Calculated properties

[r2SCAN meta-GGA] NiPdO2 in R-3m, rhombohedral: density of states within about 0.2 eV of the Fermi level = 0.583 states/eV per atom, mean Fermi velocity = 3.098 10⁵ m/s
[HSE03] PdMgSrGe2 in I-4m2, tetragonal, [100]–[001] shear strain: +1.5%: density of states within about 0.2 eV of the Fermi level = 0.293 states/eV per atom, energy relative to the unstrained cell = 0.787 meV/atom, shear stress = 0.778 GPa